Computed values

compound; symmetry; theory; computed E_g^dir [eV]
Al3PAs2; No. 36; hybrid DFT (HSE06); 2.777